First-principles data

Crystal & System & Theory & Remark & Result \\
\hline
α-cristobalite SiO₂(101) slab bearing 4.9 single silanols (≡Si-OH) per square nanometer of surface & band of the rock of CH2 bonded to C and O (mixed with the bend of OH bonded to C and Hf; skeletal bend at OH bonded to C and Hf; the 3rd highest in wavenumber of 3 such; one mode per cell) at the reacting site after the step O-HfCl3* + glycol → O-HfCl2(OCH2CH2OH)* + HCl (earlier: HfCl4 binds at O-H and loses Cl as HCl), simulation cell of 1.6 nm² & DFT-PBEsol & not checked against measurements; another conformer than in r2SCAN+rVV10; the product may have lower forms; rough, from few k-points & IR intensity per cell summed over both in-plane directions 20 km/mol \\
Si(100)-(2×1), with one NH2 and one H on each dimer, and every NH2 on the same side of the row & band of the twist of NH2 bonded to Hf and Si (one mode per cell) at the reacting site after the step N-H* + Hf(NEtMe)4 → N-Hf(NEtMe)3* + HNEtMe, 1.2 nm² cell & DFT-PBEsol & not checked against measurements; the product may have lower forms & out-of-plane IR intensity per cell 0.7 km/mol \\